With PBE, we obtain for the (001) surface of rock-salt TiN (space group Fm-3m) (18.9 Å film) a work function Φ of 2.7 eV. Measurements on TiN (Fm-3m) find a work function of 3.74 eV. Calculations on FeCoNi (space group P2/m) with EAM (force field) (remark: without LO-TO splitting) yield a highest optical phonon frequency at Γ of 308 cm-1. With r2SCAN+rVV10, we obtain for an ultrathin sheet of monoclinic ordered InSe0.75S0.25 (space group Pm) (2-layer stack) (remark: doubtful) an EA of 4.4 eV. Calculations on HfZr2Ni3Al3 (space group Amm2) with PBE (remark: doubtful: it includes the strain energy of another functional's geometry) yield an enthalpy of formation of -0.6 eV atom⁻¹. Calculations on a neutral missing Hg atom (site 3 of 6) in trigonal Hg6Se5Te (space group P3m1) (36-atom simulation cell) with r2SCAN yield an average outward displacement of the defect's nearest neighbors of -0.175 Å and a largest displacement magnitude among host-lattice atoms of 0.272 Å. Calculations on a trigonal Co9NbTa2(0001) slab (space group P-3m1) (18.9-Å-thick slab) with PBEsol yield a calculated bandgap of 0.0 eV. With LDA, we obtain for an orthorhombic Ge4TiV(1 1 0) slab (space group F222) (6.5-Å-thick slab) a work function Φ of 4.4 eV. With PBE, we obtain for triclinic ordered Mg0.25Zn0.75SiN2 (space group P1) a volume per atom of 11 Å^3/atom. Calculations on a monoclinic As6GaIn5(0 1 0) slab (space group Cm) (6.5-Å-thick slab) with PBE yield an EA of 4.3 eV. With PBE, we obtain for a trigonal ordered Cd0.25Zn0.75O(11-20) slab (space group P3m1) (8.4-Å-thick slab) an average distance from each atom to its closest neighbor of 1.972 Å, a geometric slab thickness excluding atomic radii of 7.343 Å and a minimum atomic pair distance r_min of 1.872 Å. Calculations on substitutional Bi on the Mg site in orthorhombic F2Mg (space group Imma) (1-in-8 replacement) with PBE yield a lattice constant a of 3.970 Å, a b of 6.772 Å, a c-axis length of 8.639 Å, a mean distance between the dopant and its 5 nearest neighbours of 2.420 Å and a ΔV_atom/V_atom of 3.925 %. Calculations on TaWCN (space group Cm) with WC yield an enthalpy of formation of -0.8 eV atom⁻¹. With HSE06@PBE, we obtain for the (11-20) surface of YLuO3 (space group P3m1) (5.5 Å film) a calculated direct band gap of 3.877 eV. Calculations on SiO2 (space group P6322) with HSE06@PBE yield a calculated largest energy gap near the Fermi level of 7.253 eV and a calculated HOMO-LUMO gap of 7.253 eV. Measurements on SiO2 (amorphous, fused silica) find a band gap of 9.0 eV (298 K). Calculations on the (11-20) surface of InAl2BP4 (space group P3m1) (5.6 Å film) with r2SCAN yield a calculated bandgap of 0.6 eV. With PBEsol, we obtain for a hexagonal Br3RbZn(10-10) slab (space group P63/mmc) (6.4-Å-thick slab) a surface energy γ of 0.1 J/m^2. With PBE, we obtain for an orthorhombic ordered NbAs0.5P0.5(0 1 0) slab (space group Imm2) (3.4-Å-thick slab) an average distance from each atom to its closest neighbor of 2.450 Å, a geometric slab thickness excluding atomic radii of 4.824 Å and a minimum atomic pair distance r_min of 2.412 Å. Calculations on the (010) surface of Cu2ClBr (space group Pmc21) (13.2 Å film) with PBEsol yield an ionization potential of 5.2 eV. Calculations on a rhombohedral ordered CuIn0.5Al0.5O2(11-20) slab (space group R-3m) (7.7-Å-thick slab) with PBE (remark: doubtful: it includes the strain energy of another functional's geometry) yield a surface energy γ of 0.6 J/m^2. Calculations on trigonal ordered Ga0.5Al0.5N (space group P3m1) with PBE yield a calculated direct band gap of 2.962 eV. Calculations on the (001) surface of SrCaSi (space group Pnma) (13.5 Å film) with PET-OMat-S (machine-learned potential) yield a surface energy γ of 0.6 J/m^2. With PET-OMat-S (machine-learned potential), we obtain for a neutral missing Ti atom in trigonal N3Ti2Zr (space group P-3m1) (relative to the pure elements, supercell of 24 atoms) a ΔE_f of 3.4 eV. With LDA, we obtain for monoclinic ordered Ta0.25Nb0.75N (space group Cm) a density of states within about 0.4 eV of the Fermi energy of 0.151 states/eV per atom. With HSE06, we obtain for an ultrathin sheet of Ga4In2S5Se a calculated largest energy gap near the Fermi level of 2.766 eV and a calculated HOMO-LUMO gap of 2.766 eV.